Relaxed structures from a DFT study of interstitial O at the Σ5 (310)[001] symmetric tilt grain boundary in fcc Cu; one O atom per 0.20 nm² of boundary, pulled along its normal at 0 K with the lateral lattice held, 40-site bicrystal 3.6 Å across at its narrowest with boundaries 12 Å apart

They can include metastable forms, forms that only their symmetry keeps from distorting, and reference structures, such as a clean host or a free molecule. Many lattices were held, and may come from another functional. Learned potentials proposed many of the starting structures, and made any amorphous part.

A periodic cell (40 Cu and 2 O atoms), relaxed in r2SCAN with the lattice held, which leaves a compressive stress of 7.1 GPa along z:
42
Lattice="3.5824 0 0 0 5.6643 0 0 0 23.312" pbc="T T T"
O 0.891 4.63 0.322
Cu 0.893 2.991 1.33
Cu 2.684 1.338 1.677
Cu 0.893 5.315 2.241
Cu 2.685 3.581 2.884
Cu 0.893 1.831 3.393
Cu 2.685 0.16 3.916
Cu 0.894 4.133 4.458
Cu 2.685 2.404 5.047
Cu 0.894 0.7 5.586
Cu 2.685 4.664 6.132
Cu 0.894 2.964 6.662
Cu 2.686 1.248 7.227
Cu 0.895 5.201 7.778
Cu 2.686 3.497 8.327
Cu 0.895 1.791 8.866
Cu 2.686 0.076 9.397
Cu 0.895 4.044 10.015
Cu 2.686 2.417 10.482
Cu 0.895 0.63 11.079
Cu 2.685 4.615 11.641
O 2.686 1.036 11.979
Cu 2.682 2.676 12.986
Cu 0.892 4.328 13.333
Cu 2.682 0.352 13.897
Cu 0.891 2.086 14.539
Cu 2.682 3.836 15.048
Cu 0.891 5.506 15.571
Cu 2.682 1.534 16.113
Cu 0.89 3.263 16.702
Cu 2.681 4.966 17.242
Cu 0.89 1.003 17.788
Cu 2.681 2.702 18.317
Cu 0.89 4.418 18.883
Cu 2.681 0.465 19.434
Cu 0.89 2.169 19.983
Cu 2.681 3.875 20.521
Cu 0.89 5.59 21.053
Cu 2.681 1.622 21.671
Cu 0.89 3.249 22.138
Cu 2.682 5.035 22.734
Cu 0.891 1.051 23.297

A periodic cell (40 Cu and 2 O atoms), relaxed in r2SCAN with the lattice held, which leaves a compressive stress of 0.8 GPa along z:
42
Lattice="3.5824 0 0 0 5.6643 0 0 0 24.0113" pbc="T T T"
O 0.891 4.575 0.336
Cu 0.892 2.94 1.371
Cu 2.683 1.287 1.756
Cu 0.892 5.257 2.309
Cu 2.683 3.531 2.987
Cu 0.892 1.793 3.493
Cu 2.683 0.123 4.038
Cu 0.892 4.105 4.6
Cu 2.683 2.384 5.203
Cu 0.892 0.691 5.751
Cu 2.683 4.662 6.319
Cu 0.892 2.97 6.864
Cu 2.683 1.263 7.442
Cu 0.892 5.227 8.006
Cu 2.683 3.525 8.579
Cu 0.892 1.83 9.129
Cu 2.683 0.121 9.677
Cu 0.892 4.102 10.295
Cu 2.683 2.471 10.801
Cu 0.893 0.696 11.382
Cu 2.683 4.67 11.993
O 2.684 1.086 12.344
Cu 2.683 2.721 13.377
Cu 0.892 4.374 13.762
Cu 2.683 0.404 14.316
Cu 0.892 2.13 14.994
Cu 2.683 3.868 15.499
Cu 0.892 5.538 16.045
Cu 2.683 1.556 16.607
Cu 0.892 3.277 17.209
Cu 2.683 4.97 17.757
Cu 0.892 0.999 18.326
Cu 2.683 2.691 18.87
Cu 0.892 4.398 19.448
Cu 2.683 0.434 20.011
Cu 0.892 2.137 20.585
Cu 2.683 3.832 21.135
Cu 0.892 5.54 21.682
Cu 2.683 1.559 22.301
Cu 0.891 3.19 22.806
Cu 2.683 4.966 23.388
Cu 0.892 0.991 23.998

A periodic cell (40 Cu and 2 O atoms), relaxed in r2SCAN with the lattice held, which leaves a tensile stress of 4.5 GPa along z:
42
Lattice="3.5824 0 0 0 5.6643 0 0 0 24.7107" pbc="T T T"
O 0.898 4.54 0.334
Cu 0.894 2.92 1.409
Cu 2.686 1.268 1.84
Cu 0.894 5.232 2.381
Cu 2.685 3.515 3.089
Cu 0.894 1.786 3.591
Cu 2.685 0.114 4.161
Cu 0.893 4.1 4.742
Cu 2.684 2.388 5.356
Cu 0.893 0.703 5.913
Cu 2.684 4.679 6.504
Cu 0.893 2.991 7.064
Cu 2.684 1.292 7.654
Cu 0.893 5.264 8.229
Cu 2.684 3.562 8.825
Cu 0.893 1.873 9.389
Cu 2.684 0.17 9.951
Cu 0.893 4.161 10.569
Cu 2.684 2.527 11.111
Cu 0.893 0.756 11.682
Cu 2.685 4.718 12.345
O 2.685 1.131 12.69
Cu 2.688 2.751 13.765
Cu 0.896 4.404 14.195
Cu 2.688 0.44 14.738
Cu 0.897 2.157 15.445
Cu 2.688 3.886 15.948
Cu 0.897 5.558 16.517
Cu 2.688 1.571 17.098
Cu 0.898 3.284 17.712
Cu 2.689 4.969 18.269
Cu 0.898 0.992 18.86
Cu 2.689 2.68 19.42
Cu 0.898 4.379 20.01
Cu 2.689 0.407 20.586
Cu 0.898 2.108 21.181
Cu 2.689 3.797 21.745
Cu 0.898 5.5 22.307
Cu 2.689 1.509 22.925
Cu 0.898 3.143 23.467
Cu 2.689 4.914 24.037
Cu 0.897 0.952 24.702

A periodic cell (40 Cu and 2 O atoms), relaxed in r2SCAN with the lattice held, which leaves a tensile stress of 8.5 GPa along z:
42
Lattice="3.5824 0 0 0 5.6643 0 0 0 25.41" pbc="T T T"
Cu 0.897 0.902 0.017
O 0.896 4.481 0.28
Cu 0.895 2.921 1.451
Cu 2.686 1.261 1.937
Cu 0.894 5.226 2.488
Cu 2.686 3.521 3.193
Cu 0.894 1.802 3.696
Cu 2.685 0.123 4.298
Cu 0.894 4.108 4.894
Cu 2.686 2.405 5.513
Cu 0.894 0.726 6.081
Cu 2.686 4.707 6.692
Cu 0.894 3.023 7.267
Cu 2.686 1.33 7.867
Cu 0.894 5.308 8.456
Cu 2.686 3.607 9.071
Cu 0.895 1.922 9.646
Cu 2.687 0.221 10.219
Cu 0.895 4.223 10.842
Cu 2.686 2.591 11.414
Cu 0.896 0.815 11.972
Cu 2.688 4.769 12.723
O 2.688 1.188 12.987
Cu 2.69 2.751 14.155
Cu 0.899 4.41 14.641
Cu 2.69 0.445 15.191
Cu 0.899 2.151 15.896
Cu 2.69 3.871 16.399
Cu 0.899 5.549 17
Cu 2.69 1.564 17.596
Cu 0.899 3.267 18.215
Cu 2.69 4.946 18.783
Cu 0.898 0.965 19.395
Cu 2.69 2.65 19.969
Cu 0.899 4.342 20.569
Cu 2.69 0.364 21.157
Cu 0.898 2.066 21.772
Cu 2.689 3.75 22.348
Cu 0.897 5.451 22.92
Cu 2.689 1.45 23.544
Cu 0.898 3.082 24.115
Cu 2.688 4.858 24.674

A periodic cell (40 Cu and 2 O atoms), relaxed in r2SCAN with the lattice held, which leaves a tensile stress of 10.7 GPa along z:
42
Lattice="3.5824 0 0 0 5.6643 0 0 0 26.1094" pbc="T T T"
Cu 0.901 0.811 0.118
O 0.897 4.361 0.11
Cu 0.908 2.983 1.497
Cu 2.7 1.3 2.058
Cu 0.91 5.294 2.7
Cu 2.701 3.599 3.306
Cu 0.91 1.903 3.815
Cu 2.702 0.21 4.471
Cu 0.911 4.182 5.068
Cu 2.702 2.492 5.677
Cu 0.911 0.82 6.255
Cu 2.702 4.799 6.885
Cu 0.911 3.115 7.466
Cu 2.702 1.431 8.07
Cu 0.911 5.411 8.666
Cu 2.702 3.707 9.299
Cu 0.91 2.025 9.879
Cu 2.701 0.321 10.445
Cu 0.91 4.332 11.078
Cu 2.701 2.713 11.677
Cu 0.907 0.899 12.219
O 2.696 1.309 13.165
Cu 2.694 4.86 13.174
Cu 2.685 2.687 14.552
Cu 0.894 4.37 15.115
Cu 2.683 0.375 15.755
Cu 0.892 2.071 16.362
Cu 2.682 3.767 16.871
Cu 0.891 5.46 17.526
Cu 2.681 1.489 18.124
Cu 0.89 3.178 18.732
Cu 2.681 4.851 19.31
Cu 0.89 0.872 19.94
Cu 2.681 2.556 20.521
Cu 0.89 4.241 21.125
Cu 2.681 0.261 21.721
Cu 0.891 1.965 22.353
Cu 2.682 3.647 22.934
Cu 0.892 5.35 23.501
Cu 2.683 1.339 24.134
Cu 0.893 2.958 24.732
Cu 2.687 4.771 25.273

A periodic cell (40 Cu and 2 O atoms), relaxed in r2SCAN with the lattice held, which leaves a tensile stress of 10.0 GPa along z:
42
Lattice="3.5824 0 0 0 5.6643 0 0 0 26.8088" pbc="T T T"
O 0.905 4.249 0.007
Cu 0.892 0.517 0.605
Cu 0.89 3 1.558
Cu 2.68 1.306 2.263
Cu 0.887 5.287 2.949
Cu 2.678 3.61 3.452
Cu 0.887 1.937 3.968
Cu 2.677 0.223 4.672
Cu 0.886 4.185 5.252
Cu 2.677 2.502 5.831
Cu 0.886 0.828 6.419
Cu 2.677 4.795 7.06
Cu 0.886 3.108 7.628
Cu 2.678 1.43 8.223
Cu 0.887 5.414 8.816
Cu 2.678 3.692 9.453
Cu 0.888 2.007 10.05
Cu 2.679 0.314 10.607
Cu 0.888 4.322 11.159
Cu 2.681 2.661 11.806
Cu 0.895 0.871 12.412
O 2.692 1.422 13.409
Cu 2.703 5.157 14.011
Cu 2.705 2.67 14.963
Cu 0.914 4.365 15.668
Cu 2.706 0.384 16.355
Cu 0.915 2.061 16.858
Cu 2.707 3.734 17.374
Cu 0.915 5.448 18.079
Cu 2.707 1.486 18.658
Cu 0.916 3.169 19.238
Cu 2.707 4.844 19.826
Cu 0.916 0.876 20.467
Cu 2.707 2.563 21.035
Cu 0.915 4.241 21.63
Cu 2.707 0.258 22.224
Cu 0.915 1.979 22.86
Cu 2.706 3.664 23.458
Cu 0.914 5.357 24.014
Cu 2.706 1.349 24.568
Cu 0.914 3.009 25.215
Cu 2.701 4.8 25.82

A periodic cell (40 Cu and 2 O atoms), relaxed in r2SCAN with the lattice held, which leaves a tensile stress of 10.7 GPa along z:
42
Lattice="3.5824 0 0 0 5.6643 0 0 0 27.5081" pbc="T T T"
Cu 0.916 0.279 0.832
Cu 0.92 2.996 1.641
Cu 2.711 1.254 2.408
Cu 0.921 5.228 3.152
Cu 2.713 3.554 3.597
Cu 0.921 1.895 4.114
Cu 2.713 0.174 4.854
Cu 0.922 4.129 5.435
Cu 2.713 2.453 6
Cu 0.921 0.777 6.596
Cu 2.712 4.74 7.249
Cu 0.921 3.052 7.816
Cu 2.711 1.377 8.409
Cu 0.92 5.365 9.003
Cu 2.71 3.638 9.645
Cu 0.918 1.95 10.256
Cu 2.71 0.267 10.825
Cu 0.917 4.276 11.329
Cu 2.708 2.585 12.004
Cu 0.915 0.857 12.661
O 2.686 1.495 13.727
Cu 2.678 5.386 14.586
Cu 2.674 2.668 15.395
Cu 0.883 4.411 16.16
Cu 2.673 0.438 16.905
Cu 0.881 2.111 17.349
Cu 2.673 3.771 17.867
Cu 0.881 5.491 18.606
Cu 2.672 1.536 19.187
Cu 0.881 3.212 19.753
Cu 2.673 4.888 20.348
Cu 0.882 0.925 21.001
Cu 2.673 2.613 21.569
Cu 0.883 4.287 22.162
Cu 2.674 0.299 22.756
Cu 0.883 2.027 23.398
Cu 2.675 3.714 24.009
Cu 0.884 5.398 24.579
Cu 2.676 1.388 25.083
Cu 0.886 3.08 25.758
Cu 2.679 4.808 26.415
O 0.909 4.17 27.481

A periodic cell (40 Cu and 2 O atoms), relaxed in r2SCAN with the lattice held, which leaves a tensile stress of 11.9 GPa along z:
42
Lattice="3.5824 0 0 0 5.6643 0 0 0 28.2075" pbc="T T T"
Cu 0.914 0.112 0.979
Cu 0.919 3.057 1.74
Cu 2.71 1.244 2.53
Cu 0.921 5.23 3.314
Cu 2.713 3.552 3.726
Cu 0.921 1.902 4.254
Cu 2.713 0.182 5.017
Cu 0.922 4.136 5.599
Cu 2.714 2.464 6.161
Cu 0.923 0.789 6.767
Cu 2.715 4.752 7.427
Cu 0.924 3.065 8
Cu 2.715 1.394 8.595
Cu 0.925 5.384 9.192
Cu 2.716 3.654 9.842
Cu 0.924 1.965 10.467
Cu 2.717 0.29 11.04
Cu 0.924 4.295 11.519
Cu 2.715 2.586 12.228
Cu 0.924 0.918 12.924
O 2.681 1.529 14.031
Cu 2.679 5.56 15.083
Cu 2.673 2.611 15.845
Cu 0.882 4.427 16.634
Cu 2.671 0.44 17.418
Cu 0.88 2.118 17.83
Cu 2.671 3.767 18.357
Cu 0.879 5.487 19.121
Cu 2.67 1.534 19.703
Cu 0.878 3.206 20.265
Cu 2.669 4.881 20.871
Cu 0.877 0.918 21.531
Cu 2.668 2.605 22.105
Cu 0.877 4.276 22.699
Cu 2.668 0.285 23.296
Cu 0.877 2.015 23.946
Cu 2.669 3.705 24.572
Cu 0.876 5.379 25.145
Cu 2.669 1.374 25.624
Cu 0.877 3.083 26.333
Cu 2.668 4.752 27.027
O 0.916 4.141 28.136

A periodic cell (40 Cu and 2 O atoms), relaxed in r2SCAN with the lattice held, which leaves a tensile stress of 12.3 GPa along z:
42
Lattice="3.5824 0 0 0 5.6643 0 0 0 28.3823" pbc="T T T"
Cu 0.92 0.078 1.017
Cu 0.925 3.056 1.764
Cu 2.715 1.229 2.566
Cu 0.925 5.217 3.354
Cu 2.716 3.538 3.764
Cu 0.926 1.889 4.295
Cu 2.717 0.168 5.06
Cu 0.925 4.12 5.643
Cu 2.717 2.45 6.206
Cu 0.926 0.774 6.815
Cu 2.717 4.737 7.474
Cu 0.926 3.049 8.051
Cu 2.716 1.379 8.646
Cu 0.925 5.369 9.243
Cu 2.716 3.639 9.896
Cu 0.924 1.949 10.526
Cu 2.716 0.278 11.1
Cu 0.924 4.281 11.572
Cu 2.715 2.57 12.289
Cu 0.922 0.917 12.998
O 2.682 1.517 14.109
Cu 2.679 5.588 15.211
Cu 2.674 2.605 15.961
Cu 0.882 4.435 16.761
Cu 2.672 0.447 17.549
Cu 0.881 2.127 17.957
Cu 2.672 3.776 18.49
Cu 0.881 5.496 19.254
Cu 2.671 1.544 19.836
Cu 0.88 3.215 20.4
Cu 2.671 4.891 21.009
Cu 0.879 0.928 21.669
Cu 2.67 2.615 22.244
Cu 0.879 4.285 22.84
Cu 2.67 0.294 23.437
Cu 0.88 2.025 24.089
Cu 2.672 3.715 24.719
Cu 0.878 5.387 25.292
Cu 2.673 1.383 25.766
Cu 0.881 3.095 26.483
Cu 2.669 4.751 27.186
O 0.92 4.145 28.3

A periodic cell (40 Cu and 2 O atoms), relaxed in PBEsol with the lattice held, which leaves a compressive stress of 7.0 GPa along z:
42
Lattice="3.5692 0 0 0 5.6434 0 0 0 23.2259" pbc="T T T"
O 0.892 4.609 0.312
Cu 0.895 2.972 1.312
Cu 2.679 1.319 1.653
Cu 0.895 5.288 2.224
Cu 2.679 3.563 2.855
Cu 0.894 1.819 3.37
Cu 2.679 0.156 3.891
Cu 0.895 4.112 4.433
Cu 2.679 2.392 5.017
Cu 0.894 0.694 5.557
Cu 2.679 4.644 6.1
Cu 0.894 2.95 6.631
Cu 2.679 1.242 7.193
Cu 0.894 5.18 7.743
Cu 2.679 3.485 8.289
Cu 0.894 1.783 8.828
Cu 2.679 0.077 9.36
Cu 0.894 4.027 9.976
Cu 2.679 2.406 10.436
Cu 0.894 0.63 11.043
Cu 2.678 4.597 11.587
O 2.679 1.027 11.925
Cu 2.676 2.664 12.925
Cu 0.893 4.318 13.267
Cu 2.676 0.349 13.837
Cu 0.892 2.073 14.468
Cu 2.677 3.818 14.983
Cu 0.892 5.481 15.504
Cu 2.676 1.525 16.046
Cu 0.892 3.245 16.63
Cu 2.677 4.943 17.17
Cu 0.892 0.993 17.713
Cu 2.677 2.687 18.244
Cu 0.892 4.395 18.806
Cu 2.677 0.457 19.356
Cu 0.892 2.152 19.902
Cu 2.677 3.854 20.442
Cu 0.892 5.56 20.973
Cu 2.677 1.609 21.589
Cu 0.892 3.231 22.049
Cu 2.677 5.007 22.657
Cu 0.893 1.04 23.2

A periodic cell (40 Cu and 2 O atoms), relaxed in PBEsol with the lattice held, which leaves a compressive stress of 0.6 GPa along z:
42
Lattice="3.5692 0 0 0 5.6434 0 0 0 23.9227" pbc="T T T"
O 0.885 4.564 0.326
Cu 0.885 2.93 1.353
Cu 2.669 1.275 1.731
Cu 0.885 5.238 2.292
Cu 2.67 3.521 2.958
Cu 0.885 1.789 3.469
Cu 2.67 0.125 4.012
Cu 0.885 4.09 4.574
Cu 2.67 2.378 5.171
Cu 0.885 0.69 5.72
Cu 2.67 4.646 6.286
Cu 0.885 2.959 6.832
Cu 2.669 1.26 7.407
Cu 0.885 5.209 7.969
Cu 2.669 3.514 8.539
Cu 0.885 1.823 9.091
Cu 2.669 0.123 9.637
Cu 0.885 4.086 10.251
Cu 2.669 2.459 10.753
Cu 0.885 0.692 11.345
Cu 2.67 4.651 11.935
O 2.669 1.079 12.286
Cu 2.67 2.712 13.314
Cu 0.885 4.367 13.69
Cu 2.67 0.404 14.253
Cu 0.886 2.121 14.92
Cu 2.67 3.853 15.43
Cu 0.886 5.516 15.973
Cu 2.67 1.551 16.535
Cu 0.885 3.264 17.133
Cu 2.67 4.951 17.681
Cu 0.885 0.995 18.247
Cu 2.67 2.682 18.793
Cu 0.885 4.382 19.368
Cu 2.67 0.432 19.93
Cu 0.885 2.127 20.5
Cu 2.67 3.817 21.052
Cu 0.885 5.518 21.599
Cu 2.67 1.554 22.213
Cu 0.885 3.181 22.715
Cu 2.67 4.948 23.305
Cu 0.885 0.989 23.898

A periodic cell (40 Cu and 2 O atoms), relaxed in PBEsol with the lattice held, which leaves a tensile stress of 4.8 GPa along z:
42
Lattice="3.5692 0 0 0 5.6434 0 0 0 24.6194" pbc="T T T"
O 0.883 4.519 0.326
Cu 0.883 2.901 1.396
Cu 2.667 1.243 1.813
Cu 0.883 5.201 2.367
Cu 2.668 3.49 3.063
Cu 0.883 1.769 3.569
Cu 2.668 0.103 4.136
Cu 0.883 4.073 4.719
Cu 2.668 2.368 5.328
Cu 0.883 0.689 5.885
Cu 2.668 4.65 6.472
Cu 0.883 2.968 7.035
Cu 2.668 1.276 7.621
Cu 0.883 5.232 8.196
Cu 2.668 3.539 8.788
Cu 0.884 1.855 9.352
Cu 2.668 0.16 9.914
Cu 0.884 4.134 10.528
Cu 2.668 2.503 11.067
Cu 0.884 0.742 11.645
Cu 2.669 4.69 12.292
O 2.669 1.114 12.637
Cu 2.668 2.733 13.705
Cu 0.884 4.39 14.124
Cu 2.669 0.433 14.677
Cu 0.884 2.143 15.373
Cu 2.668 3.865 15.88
Cu 0.883 5.531 16.447
Cu 2.668 1.562 17.028
Cu 0.884 3.266 17.638
Cu 2.669 4.946 18.195
Cu 0.884 0.984 18.782
Cu 2.668 2.667 19.344
Cu 0.884 4.359 19.932
Cu 2.668 0.402 20.505
Cu 0.884 2.096 21.097
Cu 2.668 3.78 21.662
Cu 0.884 5.475 22.224
Cu 2.668 1.501 22.838
Cu 0.884 3.132 23.376
Cu 2.668 4.893 23.956
Cu 0.883 0.945 24.601

A periodic cell (40 Cu and 2 O atoms), relaxed in PBEsol with the lattice held, which leaves a tensile stress of 8.9 GPa along z:
42
Lattice="3.5692 0 0 0 5.6434 0 0 0 25.3162" pbc="T T T"
Cu 0.882 0.894 0.005
O 0.883 4.46 0.27
Cu 0.882 2.901 1.435
Cu 2.667 1.237 1.908
Cu 0.882 5.195 2.472
Cu 2.667 3.496 3.165
Cu 0.882 1.784 3.672
Cu 2.667 0.112 4.27
Cu 0.882 4.08 4.867
Cu 2.667 2.385 5.481
Cu 0.882 0.711 6.049
Cu 2.667 4.677 6.657
Cu 0.882 2.997 7.233
Cu 2.667 1.312 7.83
Cu 0.883 5.274 8.417
Cu 2.667 3.581 9.028
Cu 0.883 1.901 9.603
Cu 2.667 0.206 10.177
Cu 0.883 4.19 10.796
Cu 2.667 2.56 11.363
Cu 0.883 0.794 11.926
Cu 2.667 4.734 12.664
O 2.666 1.167 12.927
Cu 2.667 2.725 14.092
Cu 0.882 4.39 14.568
Cu 2.667 0.432 15.129
Cu 0.882 2.13 15.823
Cu 2.667 3.842 16.33
Cu 0.882 5.515 16.929
Cu 2.667 1.547 17.525
Cu 0.882 3.242 18.139
Cu 2.667 4.916 18.707
Cu 0.882 0.951 19.315
Cu 2.667 2.631 19.891
Cu 0.882 4.316 20.488
Cu 2.667 0.354 21.075
Cu 0.882 2.047 21.686
Cu 2.667 3.727 22.261
Cu 0.882 5.422 22.834
Cu 2.667 1.439 23.454
Cu 0.882 3.068 24.02
Cu 2.667 4.834 24.585

A periodic cell (40 Cu and 2 O atoms), relaxed in PBEsol with the lattice held, which leaves a tensile stress of 11.4 GPa along z:
42
Lattice="3.5692 0 0 0 5.6434 0 0 0 26.013" pbc="T T T"
Cu 0.887 0.82 0.081
O 0.888 4.355 0.116
Cu 0.885 2.961 1.479
Cu 2.67 1.275 2.024
Cu 0.885 5.256 2.668
Cu 2.67 3.565 3.277
Cu 0.885 1.873 3.787
Cu 2.669 0.189 4.437
Cu 0.884 4.144 5.036
Cu 2.669 2.459 5.643
Cu 0.884 0.791 6.223
Cu 2.669 4.755 6.847
Cu 0.884 3.075 7.43
Cu 2.669 1.395 8.033
Cu 0.884 5.359 8.628
Cu 2.669 3.663 9.256
Cu 0.884 1.985 9.836
Cu 2.669 0.288 10.408
Cu 0.885 4.28 11.039
Cu 2.669 2.661 11.625
Cu 0.885 0.864 12.177
O 2.67 1.271 13.122
Cu 2.67 4.805 13.085
Cu 2.67 2.666 14.485
Cu 0.886 4.353 15.031
Cu 2.67 0.372 15.674
Cu 0.886 2.063 16.283
Cu 2.671 3.754 16.795
Cu 0.886 5.439 17.443
Cu 2.671 1.483 18.042
Cu 0.887 3.168 18.65
Cu 2.671 4.836 19.228
Cu 0.887 0.872 19.854
Cu 2.672 2.552 20.436
Cu 0.887 4.231 21.039
Cu 2.671 0.268 21.635
Cu 0.887 1.964 22.262
Cu 2.672 3.641 22.843
Cu 0.887 5.338 23.413
Cu 2.672 1.347 24.045
Cu 0.887 2.966 24.633
Cu 2.672 4.763 25.182

A periodic cell (40 Cu and 2 O atoms), relaxed in PBEsol with the lattice held, which leaves a tensile stress of 13.4 GPa along z:
42
Lattice="3.5692 0 0 0 5.6434 0 0 0 26.7098" pbc="T T T"
O 0.886 4.291 0.03
Cu 0.886 0.734 0.222
Cu 0.886 3.011 1.521
Cu 2.671 1.322 2.148
Cu 0.886 5.309 2.816
Cu 2.671 3.623 3.392
Cu 0.886 1.944 3.908
Cu 2.671 0.252 4.591
Cu 0.887 4.203 5.192
Cu 2.671 2.523 5.798
Cu 0.887 0.855 6.389
Cu 2.671 4.817 7.027
Cu 0.887 3.137 7.616
Cu 2.671 1.462 8.223
Cu 0.887 5.425 8.827
Cu 2.671 3.724 9.472
Cu 0.887 2.049 10.066
Cu 2.671 0.357 10.624
Cu 0.887 4.344 11.248
Cu 2.671 2.725 11.891
Cu 0.886 0.908 12.425
O 2.671 1.329 13.385
Cu 2.67 4.885 13.58
Cu 2.67 2.607 14.879
Cu 0.886 4.296 15.505
Cu 2.67 0.309 16.173
Cu 0.885 1.995 16.749
Cu 2.67 3.673 17.265
Cu 0.885 5.366 17.949
Cu 2.67 1.415 18.55
Cu 0.885 3.095 19.156
Cu 2.67 4.763 19.746
Cu 0.885 0.8 20.385
Cu 2.67 2.481 20.974
Cu 0.885 4.156 21.58
Cu 2.67 0.192 22.185
Cu 0.886 1.893 22.829
Cu 2.67 3.568 23.424
Cu 0.886 5.26 23.981
Cu 2.67 1.274 24.605
Cu 0.886 2.891 25.249
Cu 2.671 4.709 25.781

A periodic cell (40 Cu and 2 O atoms), relaxed in PBEsol with the lattice held, which leaves a tensile stress of 11.4 GPa along z:
42
Lattice="3.5692 0 0 0 5.6434 0 0 0 27.4065" pbc="T T T"
Cu 0.883 0.288 0.775
Cu 0.88 2.965 1.623
Cu 2.666 1.228 2.373
Cu 0.881 5.187 3.1
Cu 2.666 3.517 3.562
Cu 0.881 1.861 4.084
Cu 2.666 0.151 4.808
Cu 0.881 4.093 5.389
Cu 2.666 2.42 5.961
Cu 0.881 0.749 6.556
Cu 2.666 4.7 7.199
Cu 0.881 3.017 7.769
Cu 2.666 1.346 8.367
Cu 0.882 5.317 8.959
Cu 2.666 3.601 9.594
Cu 0.882 1.918 10.203
Cu 2.666 0.24 10.782
Cu 0.882 4.234 11.286
Cu 2.666 2.547 11.946
Cu 0.882 0.823 12.615
O 2.666 1.485 13.671
Cu 2.668 5.335 14.484
Cu 2.668 2.649 15.331
Cu 0.884 4.388 16.081
Cu 2.669 0.428 16.809
Cu 0.884 2.098 17.27
Cu 2.669 3.754 17.792
Cu 0.884 5.465 18.516
Cu 2.669 1.522 19.097
Cu 0.885 3.195 19.669
Cu 2.669 4.866 20.264
Cu 0.884 0.915 20.907
Cu 2.669 2.599 21.477
Cu 0.884 4.269 22.075
Cu 2.669 0.298 22.667
Cu 0.884 2.014 23.302
Cu 2.669 3.697 23.911
Cu 0.884 5.376 24.489
Cu 2.669 1.382 24.995
Cu 0.884 3.068 25.653
Cu 2.669 4.794 26.321
O 0.881 4.133 27.375

A periodic cell (40 Cu and 2 O atoms), relaxed in PBEsol with the lattice held, which leaves a tensile stress of 12.3 GPa along z:
42
Lattice="3.5692 0 0 0 5.6434 0 0 0 28.1033" pbc="T T T"
Cu 0.881 0.09 0.953
Cu 0.881 3.042 1.738
Cu 2.665 1.22 2.508
Cu 0.881 5.193 3.284
Cu 2.666 3.518 3.699
Cu 0.881 1.873 4.234
Cu 2.665 0.16 4.983
Cu 0.881 4.099 5.564
Cu 2.665 2.432 6.128
Cu 0.88 0.761 6.732
Cu 2.665 4.709 7.383
Cu 0.88 3.026 7.957
Cu 2.665 1.359 8.553
Cu 0.881 5.332 9.147
Cu 2.665 3.611 9.788
Cu 0.881 1.926 10.412
Cu 2.666 0.256 10.991
Cu 0.881 4.243 11.467
Cu 2.665 2.542 12.161
Cu 0.88 0.881 12.866
O 2.663 1.509 13.962
Cu 2.664 5.523 15.005
Cu 2.664 2.569 15.79
Cu 0.88 4.392 16.561
Cu 2.665 0.419 17.337
Cu 0.881 2.093 17.751
Cu 2.665 3.739 18.287
Cu 0.881 5.451 19.036
Cu 2.666 1.513 19.616
Cu 0.882 3.179 20.18
Cu 2.666 4.851 20.785
Cu 0.881 0.903 21.436
Cu 2.666 2.586 22.009
Cu 0.881 4.253 22.605
Cu 2.666 0.28 23.2
Cu 0.881 2 23.841
Cu 2.666 3.686 24.463
Cu 0.881 5.356 25.044
Cu 2.666 1.368 25.52
Cu 0.881 3.071 26.213
Cu 2.665 4.732 26.919
O 0.881 4.103 28.014

A periodic cell (40 Cu and 2 O atoms), relaxed in PBEsol with the lattice held, which leaves a tensile stress of 11.2 GPa along z:
42
Lattice="3.5692 0 0 0 5.6434 0 0 0 27.0581" pbc="T T T"
Cu 0.886 0.397 0.683
Cu 0.885 2.969 1.59
Cu 2.67 1.256 2.315
Cu 0.886 5.219 3.017
Cu 2.67 3.548 3.503
Cu 0.886 1.886 4.025
Cu 2.671 0.178 4.734
Cu 0.886 4.123 5.316
Cu 2.67 2.448 5.893
Cu 0.886 0.777 6.485
Cu 2.67 4.73 7.124
Cu 0.886 3.047 7.694
Cu 2.67 1.376 8.292
Cu 0.886 5.345 8.885
Cu 2.67 3.633 9.518
Cu 0.886 1.951 10.119
Cu 2.67 0.267 10.69
Cu 0.885 4.26 11.224
Cu 2.67 2.59 11.866
Cu 0.886 0.833 12.503
O 2.67 1.437 13.521
Cu 2.671 5.193 14.181
Cu 2.669 2.655 15.106
Cu 0.885 4.362 15.827
Cu 2.67 0.399 16.521
Cu 0.885 2.072 17.016
Cu 2.67 3.735 17.536
Cu 0.885 5.443 18.242
Cu 2.67 1.497 18.823
Cu 0.885 3.173 19.402
Cu 2.67 4.844 19.994
Cu 0.885 0.892 20.632
Cu 2.67 2.575 21.203
Cu 0.885 4.247 21.801
Cu 2.67 0.277 22.393
Cu 0.885 1.991 23.025
Cu 2.67 3.673 23.629
Cu 0.885 5.356 24.201
Cu 2.669 1.364 24.729
Cu 0.885 3.038 25.373
Cu 2.67 4.788 26.019
O 0.886 4.173 27.044

A periodic cell (40 Cu and 2 O atoms), relaxed in PBEsol with the lattice held, which leaves a tensile stress of 11.7 GPa along z:
42
Lattice="3.5692 0 0 0 5.6434 0 0 0 26.884" pbc="T T T"
Cu 0.88 0.805 0.075
O 0.878 4.343 0.105
Cu 0.88 2.942 1.468
Cu 2.665 1.253 2.028
Cu 0.88 5.232 2.675
Cu 2.665 3.542 3.279
Cu 0.88 1.85 3.789
Cu 2.665 0.162 4.446
Cu 0.881 4.115 5.047
Cu 2.665 2.43 5.647
Cu 0.88 0.76 6.232
Cu 2.665 4.718 6.862
Cu 0.88 3.034 7.446
Cu 2.665 1.36 8.047
Cu 0.88 5.332 8.636
Cu 2.665 3.616 9.268
Cu 0.88 1.929 9.887
Cu 2.664 0.252 10.467
Cu 0.88 4.243 10.957
Cu 2.665 2.551 11.629
Cu 0.879 0.855 12.312
O 2.663 1.489 13.389
Cu 2.664 5.403 14.298
Cu 2.665 2.584 15.119
Cu 0.88 4.355 15.869
Cu 2.664 0.388 16.626
Cu 0.88 2.059 17.062
Cu 2.664 3.709 17.588
Cu 0.88 5.417 18.323
Cu 2.664 1.477 18.904
Cu 0.88 3.147 19.476
Cu 2.664 4.816 20.07
Cu 0.879 0.861 20.714
Cu 2.664 2.541 21.284
Cu 0.879 4.215 21.883
Cu 2.664 0.252 22.483
Cu 0.879 1.95 23.118
Cu 2.664 3.626 23.695
Cu 0.879 5.319 24.263
Cu 2.663 1.33 24.898
Cu 0.879 2.953 25.492
Cu 2.664 4.75 26.041
